1. rhodium (Fm-3m, #225), O-O pair (interstitial O), 108-site supercell, pair separation 2.65 Å, 1 common host neighbor, each O coordinated by 4 Rh: r2SCAN meta-GGA excess relaxation volume of the pair over the two separated defects combined -0.2 Å3, max. displacement of a matrix atom 0.41 Å, partial charge on oxygen from Bader analysis -0.85 e, minimum O-Rh distance 1.91 Å
2. the reaction Co(iPr-dad)* → Co* + iPr-dad* on Co/Si-terminated CoSi(100), iPr-dad: 1,4-diisopropyl-1,4-diazabutadiene: r2SCAN+rVV10//rev-vdW-DF2 (remark: this method puts whole depositions too far uphill; the energy of spin polarization is rev-vdW-DF2's; the slab's lower magnetic state isn't used) reaction energy with each species adsorbed separately 0.83 eV
3. the gas-phase dissociation HfF(NMe2)2⁻ → Hf(NMe2)2⁻ + F: ωB97M-V//ωB97X-D3(BJ) (remark: not checked against measurements) dissociation energy D_0 7.11 eV
4. hcp Ru(0001) / Ti-terminated C49 TiSi2(010) junction, layers listed bottom to top, 12:6 commensurate supercell, up to 1.8% strain, close-packed directions misaligned by 14° between successive crystals: GGA-PBEsol (remark: the same calculation in r2SCAN missed its lab check; an idealized interface) W_a for TiSi2 over Ru 4.27 J/m2
5. diamond-cubic germanium (Fd-3m, #227), bromine interstitial defect, at the lowest point of the migration energy curve: HSE06 hybrid DFT (remark: the same calculation in r2SCAN missed its lab check) lowest principal value of the defect elastic dipole, q = +1, Fermi energy at the valence-band maximum (expansion positive) 6.2 eV, intermediate principal double-force moment of the defect (elastic dipole, positive = expansive), charge +1, Fermi level at the top of the valence band 8.2 eV, P_max(q = +1, E_F = E_VBM), largest eigenvalue of the elastic dipole tensor (positive = expansion) 28.4 eV
6. unsupported (110) thin film of I41/amd anatase TiO2 with a thickness of 12 metal-atom layers, uncovered surfaces: PBEsol on r2SCAN+rVV10 geometries (remark: not checked against measurements; these methods wrongly put other TiO2 phases below rutile) energy difference ΔE relative to the bulk tetragonal rutile (P42/mnm) phase 252.2 meV per cation, bulk energy of the corresponding polymorph with respect to rutile (P42/mnm) -63.4 meV per cation
7. a regular Al-O bond near the interface of amorphous Al2O3 on amorphous In3GaZn2O8, 2.8 Å into the amorphous Al2O3 from interface 2, total charge 0, reaction: Al-O + H2 → Al-H + H-O: r2SCAN meta-GGA (remark: one path at one site in one model; the products have a lower arrangement; not checked against measurements) relative energy of the final state (zero: separated neutral site and H2 gas molecule) 1.93 eV
8. In3AlAs4 (P-43m, #215), germanium substituting for aluminum, ordered alloy, elemental reference states for all atomic chemical potentials: HSE06 hybrid DFT (remark: not checked against measurements) formation energy ΔE_f with the Fermi level at the center of the bandgap 1.21 eV, equilibrium charge state for a mid-gap Fermi level 1 e, formation energy in the +1 charge state with the Fermi level at the valence band maximum 0.69 eV
9. pair of neutral H and Br atoms in vacuum, lowest-energy electronic solution found, vs. two non-interacting atoms: scalar-relativistic MP2 (remark: not checked against measurements) energy relative to the separated atoms at R = 0.6 Å 47.47 eV, energy relative to the separated atoms at R = 0.7 Å 26.06 eV, energy relative to the separated atoms at R = 0.8 Å 13.15 eV, energy relative to the separated atoms at R = 0.9 Å 5.408 eV, energy relative to the separated atoms at R = 1 Å 0.838 eV, energy relative to the separated atoms at R = 1.1 Å -1.774 eV
10. gas-phase reaction SiI3CH2CHCH2 → SiI2CHCHCH2 + HI: transition-state theory on CCSD(T)//PBE0-D3(BJ) with Lindemann falloff (remark: the same calculation in ωB97M-V missed its lab check on main-group rates) lg(k/s⁻¹) at 300 °C in 100 Pa of N2 -12.8
11. Al(CH3)2F* on Al/Ni-terminated NiAl(110): detailed balance with unit sticking on optB88-vdW//rev-vdW-DF2 (remark: the same calculation in rev-vdW-DF2 missed its lab check on binding energies) log10 k_des (s⁻¹) at 200 °C 3.7, log10 k_des (s⁻¹) at 300 °C 6.1, log10 k_des (s⁻¹) at 400 °C 7.7
12. gas-phase reaction WF4 + H2 → WHF3 + HF: r2SCAN-D4//PBE0-D3(BJ) (remark: not checked against measurements; the saddle lies below the separated products; the products need a change of spin; oxidative addition wasn't searched) enthalpy of activation at 298 K (one step, relative to separated reactants) 118.6 kJ/mol
13. Os2Al3 (I4/mmm, #139), interstitial aluminum, Al-Al split interstitial at an Al site, axis close to ⟨010⟩: RPBE + dilute-defect thermodynamics with r2SCAN vibrations (remark: not checked against measurements; uses lower magnetic states in which it wasn't relaxed) base-10 logarithm of the equilibrium number of defects per lattice site at 400 °C in the stoichiometric compound -34.3, log10 of the equilibrium defect site fraction (per lattice site) at 400 °C, 0.2 at.% Al excess -31.2, log10 of the equilibrium defect site fraction (per lattice site) at 400 °C, 0.2 at.% Os excess -37.4
14. OH-terminated amorphous SiO2 (4.1 OH nm⁻²), band of the Mo-Cl stretch of Cl bonded to Mo (mixed with the skeletal bend at Mo bonded to three Cl and two O; one mode per cell) at the reacting site after the step O-H* + O-MoCl4* → (O)2MoCl3* + HCl (earlier: MoCl5 binds at O-H and loses Cl as HCl), computational cell 1.5 nm² in area: GGA-PBEsol (remark: such values missed their lab check in r2SCAN+rVV10; one small patch, and a learned potential made the glass; the product may have lower forms; less sure, as it couples to atoms that were held) harmonic frequency 393 1/cm
15. Ti(NH2)Br* on N/Ti-terminated TiN(100): rev-vdW-DF2 nearest-neighbour Ti_ads–N_surf distance 1.88 Å, shortest adsorbate-surface Ti-Ti bond length 2.89 Å, nearest-neighbour Br_ads–Ti_surf distance 2.86 Å, nearest-neighbour N_ads–Ti_surf distance 2.24 Å, r(Ti–Br) within the adsorbate 2.46 Å, r(Ti–N) within the adsorbate 2.01 Å
16. gaseous RuCl2(OH)⁺, triplet, cation of: dichloro(hydroxo)ruthenium: ωB97X-D3(BJ) ZPE 0.449 eV, lowest vibrational frequency in the harmonic approximation 82 1/cm, maximum harmonic vibrational wavenumber 3698 1/cm